Task: estimate the DFT-r2SCAN result for AlF₆KMg [Imma].
Answer: calculated band gap 7.40 eV

Task: estimate the DFT-r2SCAN result for CsNb₃O₁₀Pb₂ [Pmc2₁].
Answer: smallest splitting between the lowest and next conduction bands near the conduction band minimum 0.00 eV, closest approach in energy of the top valence band to the next lower band around the VBM 0.00 eV, absolute CBM offset between spin channels 0.00 eV and splitting between the spin-up and spin-down valence band maxima 0.00 eV